Calculated properties

DFT (r2SCAN) gives orthorhombic Sr-Ag-Sn compound Sr₃Ag₂Sn in No. 65 a heat of formation of -0.42 eV/atom.

DFT (r2SCAN) predicts that tin-119 Mössbauer spectra of monoclinic Ba-Sr-Sn compound Ba₂Sr₃Sn₄ in No. 14 has a site-averaged isomer shift δIS (CaSnO₃ or SnO₂ reference) of 2.00 mm/s.